Simulation summary

Formula & Space group & Theory & Result \\
\hline
MnPd$_4$In & C2/m, no. 12 & r2SCAN & Bader volume averaged over Mn sites 11.3 Å^3; Bader volume averaged over Pd sites 16.9 Å^3; Bader volume averaged over In sites 15.0 Å^3 \\
Y$_3$Ag$_4$Si$_4$ & Immm, no. 71 & r2SCAN & Bader volume averaged over Y sites 16.1 Å^3; Bader volume averaged over Ag sites 21.5 Å^3; Bader volume averaged over Si sites 20.9 Å^3 \\
MgTiPd$_2$Sb$_2$ & I$\bar{4}$2d, no. 122 & r2SCAN & Bader volume averaged over Mg sites 6.2 Å^3; Bader volume averaged over Ti sites 11.6 Å^3; Bader volume averaged over Pd sites 23.3 Å^3; Bader volume averaged over Sb sites 28.3 Å^3 \\
La2PBr2 & P-3m1 & r2SCAN+rVV10 & Bader volume averaged over La sites 22.9 Å^3; Bader volume averaged over P sites 32.1 Å^3; Bader volume averaged over Br sites 39.1 Å^3 \\